{"compound": "SnZrPtSTe4Se", "space_group": "Cm", "method": "AM05", "remark": "doubtful: it includes the strain energy of another functional's geometry", "ΔE_mix vs. Cm SnPt2STe4Se and Cm SnZr2STe4Se [meV/atom]": 8.101}